First-principles data

formula & symmetry & case & method & remark & result \\
\hline
first intermediate in the aqueous cleavage of the Si-O bond of SiF3-OGa(OH)2(H2O) (a cluster model of a silicate of Ga) by HF & - & 3 further explicit waters, etchant at 1 mol/L, associative path; at this point: adduct & B3LYP-D4/C-PCM & - & distance between the central Si and the leaving O 1.613 angstrom \\
pristine Mo(110) & - & band of the antisymmetric deformation of CH3 bonded to Al and Mo (the lower in wavenumber of 2 such; one mode per cell) at the reacting site after the step AlHMe2 → AlMe2* + H*, 1.1 nm² cell & DFT-PBEsol & not checked against measurements; the product may have lower forms & IR band intensity per simulation cell (electric field along the surface normal) 0.1 km/mol \\
As1 Ge1 Se1 & Pnna, No. 52 & Pd at an interstitial site (Pd$_{i}$) & r²SCAN+rVV10 with HSE06 band edges & a lower state may be missing; such peaks were too low in GaN & luminescence band maximum for radiative capture of an electron by the defect with charge +1 1.24 eV \\
Ge_2Si≡Ge• defect near the interface of SiO$_2$ on unstrained Si$_{0.25}$Ge$_{0.75}$(001) & - & 0.5 Å into the Si0.25Ge0.75 from interface 2, total charge 0, reaction: Ge-H → H in one of that atom's back bonds & DFT-HSE06 & one path at one site in one model; this method missed its lab check & E$_a$,fwd 1.45 eV \\
diffusion of the interstitial N along the (112)[1-10] symmetric tilt grain boundary in θ-CuAl2 & - & - & RPBE & not checked against measurements; some host atoms leave their sites in the lowest form & energy of the defect at the boundary minus that of the same defect in bulk CuAl$_2$ -0.12 eV \\
α-TeO2 & P41212 & Er on Te's site & DFT-HSE06 & a charge may not be stable; the host's gap may be too narrow; not checked against measurements; 4f levels left out & (+3/+2) triple donor level above the valence band 0.22 eV; (+3/+2) triple donor level below the conduction band 3.98 eV \\
the aqueous cleavage of the Si-O bond of SiF3-OSi(OH)3 (a cluster model of SiO2) by OH⁻ & - & 2 further explicit waters, etchant at 1 mol/L, associative path & LC-ωPBE-D3(BJ)/SMD//B3LYP-D4 & this method missed its lab check; the change with temperature is unreliable & log10 of the Eyring rate constant per bond (s⁻¹) at 80 °C and 1 M etchant 2.2 \\
Ti & P63/mmc & free-standing 5.1 nm thick (0001) film, 22 atomic layers & RPBE on rescaled r²SCAN geometries & functionals differ widely on its moments & g(E$_F$), electronic density of states per atom at the Fermi level 1.00 states/(eV atom) \\
polar o-Hf$_{0.75}$Zr$_{0.25}$O$_2$ with 6.25% of the cations replaced by Ge & - & stress-free, one quasi-random Hf23Zr7Ge2O64 cell, uniform polarization reversal through the tetragonal structure & r²SCAN+rVV10 & - & mean anion displacement between the two polarization states, relative to the cations 0.485 angstrom; effective anion charge averaged over the switching path -1.92 e \\
aqueous cleavage of the Si-H bond of Si(OH)-H on an edge of a ten-atom cage cut from silicon and capped with H, as on a (100) face (a cluster model of silicon) by F⁻ with NH4⁺ & - & 3 further explicit waters, etchant at 1 mol/L, its parts already together, associative path & r²SCAN-D4/SMD//B3LYP-D4 & this method missed its lab check & Gibbs free energy barrier at 25 °C (largest rise from the reactants or any preceding minimum) 57.4 kJ mol⁻¹; log₁₀(k$_{TST}$/s⁻¹) per bond (25 °C, [preassociated etchant] = 1 M) 2.7 \\
Al3 Ta1 & I4/mmm, No. 139 & D022 structure, in shear on (110) along [1-10], other stresses relaxed & RPBE & past the first instability in r2SCAN & Cauchy shear stress at 17.5% shear strain 9.62 GPa; Cauchy shear stress at 19.2% shear strain 9.56 GPa; Cauchy shear stress at 21% shear strain 9.09 GPa \\
amorphous In-Ga-Zn oxide (In:Ga:Zn = 1:4:1) & - & O atom (bonded to 2 Ga and 1 Zn; 3.91 Å from the defect) at interstitial H (charge -1; as a hydroxyl; nearest metals Ga at 2.3 Å, Ga at 2.4 Å, Ga at 2.6 Å, Ga at 2.7 Å and Ga at 2.8 Å) & HSE06 on r²SCAN geometries & such values missed their lab check; a learned potential made the glass; metals trap two of the electrons, and in HSE06 such forms are almost never as stable as charge +1; includes a lasting rearrangement of the glass & ¹⁷O C_Q 5.72 MHz \\
Si & Fd$\bar{3}$m, No. 227 & Ga interstitial at the 90° Shockley partial dislocation, Burgers vector 1/6⟨112⟩, line along ⟨110⟩, glide plane (111), core structure: glide set, with the single-period reconstruction, one defect per 15.4 Å of line & DFT-r2SCAN & this method missed its lab check; the clean core has a lower form, which was corrected for & dislocation binding energy for a Fermi level 0.08 eV above the valence band maximum, positive if attractive 0.90 eV; dislocation binding energy for a Fermi level 0.59 eV above the valence band maximum, positive if attractive 1.30 eV \\
Ti diffusion along the Σ13 (31-40)[0001] symmetric tilt grain boundary in hcp Ru & - & - & DFT-PBEsol & the same calculation in r2SCAN missed its lab check; may depend on the cell's width & energy barrier for Ti interstitial or interstitialcy migration along [5$\bar{7}$20] 2.35 eV \\
cleavage of SiH$_2$I$_2$* into SiHI$_2$* and H* on CoSi(100) with Co/Si termination and 1.9 preadsorbed EtCp per nm² & - & 1.56 nm² cell & RPBE//rev-vdW-DF2 & - & reverse barrier referenced to the products adsorbed separately 0.14 eV; transition-state energy relative to the gas-phase reactant -0.74 eV \\
bare GaN(10-10) & - & F atom (bonded to Ga of the surface; F-surface Ga 1.74 Å) of reacted NF3 (split into N2 (with N from the slab, on Ga) and 3 × F (on Ga)), coverage 1.01 per nm² & r²SCAN on r²SCAN+rVV10 geometries & other products may be lower & Bader atomic charge q(F) in the electronic ground state -0.72 e; Bader atomic charge q(F) in the core-hole final state, hole charge counted 0.03 e; adsorbate's uptake of Bader electrons in response to core ionisation (overstates the charge transfer) 0.29 \\
Fe-doped 2H-WSe$_2$ (P63/mmc) with 4.17% of W sites substituted (6.7×10²⁰ cm⁻³) & - & bulk layered crystal, periodic array of neutral dopants, at the undoped r2SCAN+rVV10 lattice, site symmetry -6m2, no spin-orbit coupling & TASK on r²SCAN+rVV10 geometries & not checked against measurements; another form is close in energy, and other methods may prefer it & energy shift of the lowest minority-spin split CBM level relative to the undoped host -0.286 eV; spectral weight carried by the lowest level split from the bottom of the conduction band, for minority spin 8 %; doping-induced shift of the second-lowest level of the split conduction band edge (minority spin) -0.013 eV; host CBM character of the second-lowest CBM-derived minority-spin level 86 % \\
hydroxylated monoclinic HfO$_2$(001) with 7.6 bridging OH/nm² & - & reaction O-H* + AlCl3 → O-AlCl2* + HCl (first ligand exchange), 1.06 nm² cell & HSE06-D3(BJ)//r²SCAN+rVV10 & not checked against measurements & E$_{ads}$ before reaction (negative = bound) -3.10 eV; E$_{rxn}$ (separated products vs. separated reactants) -2.11 eV; overall reaction energy at the best site found, separated reactants to separated products -2.61 eV; ΔE$_{rxn}$ from the separated reactants to the adsorbed products, prior to desorption -2.64 eV; ΔE$_{des}$ of the gaseous product 0.52 eV \\
dissociation of adsorbed SiCl$_4$ into adsorbed SiCl$_3$ and Cl on the Ni-covered, Si-terminated NiSi$_2$(111) surface (15.6 Ni nm⁻²) & - & 1.15 nm² cell & harmonic transition-state theory on RPBE//rev-vdW-DF2 & DFT didn't follow the whole path; the reactant is unbound in this method, so this means little & log₁₀ of the forward rate constant k$_f$ (s⁻¹) at 200 °C 10.4; log₁₀ of the forward rate constant k$_f$ (s⁻¹) at 300 °C 10.9; log₁₀ of the forward rate constant k$_f$ (s⁻¹) at 400 °C 11.2 \\
ZnEt2 adsorbed on bare Ge(111), with adatoms and rest atoms (2×2) & - & coverage 0.60 per nm², intact & RPBE-D3//r²SCAN+rVV10 & the same calculation in r2SCAN+rVV10 missed its lab check; at best metastable, as a reacted form is lower in r2SCAN+rVV10 & energy of adsorption, negative when adsorption is favorable -0.58 eV \\
Ga1 In1 O4 Zn1 & R3m, No. 160 & substitutional Sr on the In site (Sr$_{In}$), ordered model, charge -1, no free-carrier scattering, 1e20 defects/cm³, averaged over directions & PBEsol (partly with r²SCAN force constants) + T-matrix and Boltzmann transport & the same calculation in r2SCAN missed its lab check on dopants that give free carriers; the real, disordered material conducts heat much less well & κ$_{lat}$ at 300 K with the defects modeled as pure mass disorder 22.5 W/m-K \\
polar o-phase (Pca21) Hf$_{0.5}$Zr$_{0.5}$O$_2$ containing uncompensated O vacancies at a site concentration of 1.56% & - & clamped to the polar phase's (111) plane at +2% biaxial strain, in its own lowest orientation, one quasi-random Hf16Zr16O63 cell & DFT-PBEsol & not checked against measurements & pseudocubic lattice parameter, shortest axis 5.077 angstrom; middle pseudocubic lattice parameter 5.081 angstrom; pseudocubic long-axis length 5.288 angstrom \\
4H-SiC & - & substitutional Ge on the Si site neighboring substitutional Ti on the Si site (Ge$_{Si}$–Ti$_{Si}$), 4H polytype, charge 0, on the Si site with 4 C at 1.89 to 1.90 Å and the Si site with 4 C at 1.88 to 1.89 Å & DFT-r2SCAN & such values missed their lab check & mean initial-state Si 2p binding energy shift of 4 atoms at 4.1 Å from the defect centre, relative to the pristine crystal 0.00 eV; initial-state chemical shift of the carbon 1s binding energy for one atom 4.4 Å from the centre of the defect, referenced to the perfect lattice 0.18 eV; initial-state chemical shift of the silicon 2p binding energy for one atom 4.6 Å from the centre of the defect, referenced to the perfect lattice 0.01 eV \\
amorphous In-Ga-Zn oxide (In:Ga:Zn = 1:2:1) & - & In atom (with a share of the trapped electrons; neighbours O at 2.20, 2.31, 2.38 and 2.39 Å; nearest metal Zn at 2.74 Å; 3.99 Å from the defect) at interstitial H (charge -1; as a hydroxyl; nearest metals Zn at 2.5 Å, Ga at 2.5 Å, Ga at 2.6 Å, Zn at 2.9 Å and Ga at 3.1 Å) & DFT-r2SCAN & such values missed their lab check, which had only other elements; a learned potential made the glass; it may ionize in a larger cell; metals trap two of the electrons, and in HSE06 such forms are almost never as stable as charge +1; includes a lasting rearrangement of the glass; the sign means little, as η is near 1 & ¹¹⁵In quadrupolar coupling constant C_Q 200 MHz; asymmetry parameter η of the electric field gradient tensor 0.98 \\